Simulation summary

compound & symmetry & functional & m$_{e}$* [m0] \\
\hline
Rb3Ag2UCl9 & C2/m, #12 & r2SCAN+U & 6.10 \\